Si: silicon with 2 Si and 1 Sn added, structure 4344b8 by PBEsol → energy change from the start 0.10 eV
SiC: 4H-SiC with 2 O and 1 H added, structure 51ed61 by PBEsol → energy change from the start -0.60 eV
HfO2: monoclinic HfO2 with 2 N added and 1 O removed, in charge state −2, structure f29f93 by PBEsol → energy change from the start -0.43 eV